Calculated properties

PBEsol ΔSCF on r2SCAN+rVV10 geometries predicts that a surface Ni atom (bonded to 6 Al and 4 Ni, and to Sn of the adsorbate; 0.1 Å below the adsorbate-free surface's top heavy atom) beside intact adsorbed Sn(NMe2)4 on bare NiAl(110) (coverage 1.08 per nm²) (remark: its lab check passed, but had no case like this; partly dissociated, with a bond stretched by over 18%) has an EB(Ni 2p3/2) (EF = 0, calibrated to one experimental line) of 852.94 eV and a Ni 2p3/2 BE shift from the substrate signal of 0.07 eV.